First-principles data

r²SCAN+rVV10 run on gallium sesquitelluride (Ga2Te3) (P42/mnm, No. 136) finished: volume per atom = 32.8 Å3/atom
HSE06, as a correction to r²SCAN+rVV10 run on wolframite-type nickel(II) molybdate (P2/c, No. 13), (010) facet finished: HSE06 ionization potential = 7.32 eV